Computed values

Task: estimate the rev-vdW-DF2//r²SCAN+rVV10 result for the reaction H* → H(g) (desorption of a radical) at a surface As atom on InAs (001) (beta2(2x4) reconstruction, otherwise clean) (a neighbouring As bears nothing, the dimer is a top one, 2.96 nm² cell) (remark: not checked against measurements).
Answer: energy change on desorption 2.01 eV